[HSE06] MgHg3Te4 (space group R3m, No. 160) (remark: doubtful: it includes the strain energy of another functional's geometry): energy of formation = -0.46 eV/atom
[r2SCAN+D3(BJ)-ATM] stannite Ag2ZnSiSe4 (space group I-42m, No. 121): energy of formation = -0.42 eV/atom
[PBEsol] RbInGeBr6 (space group P312, No. 149): energy of formation = -1.10 eV/atom
[HSE06] ZrTi2SSe5 (space group Cm) (remark: doubtful: it includes the strain energy of another functional's geometry): energy of formation = -1.39 eV/atom
[r2SCAN] Li2TlPBr6 (space group R-3, No. 148): energy of formation = -1.09 eV/atom
[LDA] InSnSb (space group P63mc, No. 186) (remark: doubtful: it includes the strain energy of another functional's geometry): energy of formation = 0.02 eV/atom
[LDA] Hf4Ge4SeS3 (space group I4mm): energy of formation = -1.20 eV/atom
[LDA] BaMgW2O8 (space group I-4m2, No. 119) (remark: doubtful: it includes the strain energy of another functional's geometry): energy of formation = -2.62 eV/atom
[MS-PBEl] In4N3Sb (space group Pmm2, No. 25): energy of formation = 0.31 eV/atom
[PBEsol+D3(BJ)] MgCdIn4O8 (space group F-43m, No. 216): energy of formation = -1.78 eV/atom
[MACE-MPA-0 (machine-learned potential)] RbTlSb2S4 (space group C2, No. 5) (remark: doubtful: it relaxed to a cell whose proportions differ from the given one's by over 8%): energy of formation = -0.54 eV/atom
[PET-OMat-S (machine-learned potential)] PbGeSi6 (space group Amm2, No. 38): energy of formation = 0.19 eV/atom